1. N on O's site near the interface of amorphous SiO2 on amorphous InGaZnO4 (model 2), 3.5 Å from interface 2 on the amorphous InGaZnO4 side: TASK (remark: one site in one model; shallow levels aren't counted; includes a wider rearrangement of the stack; a charge that is stable in HSE06 wasn't tried in r2SCAN) equilibrium trap charge state with E_F at E_v of a-InGaZnO4 3 e, thermodynamically stable charge state for E_F at the a-InGaZnO4 CBM -1 e